Computed values

ωB97M-V//r2SCAN+rVV10 with a CCSD(T) cluster correction gives the etch step (*O)Si(OH)3 + H2O(g) → *OH + Si(OH)4(g) (H2O breaking the last Si-O back bond, with a neighbouring group of the surface as the proton's relay; once the site has reacted with 1 H2O) on a-SiO2, surface OH number density = 4.1 per nm² (1.45 nm² cell, Si site starting with 1.61, 1.62, 1.63 and 1.64 Å bonds to O) (remark: not checked against measurements; one patch of a glass that a learned potential made; one site of one small amorphous model; the surface is metastable, as it has a lower form) an adsorption energy of the reactant in the initial state, negative when bound of -0.70 eV.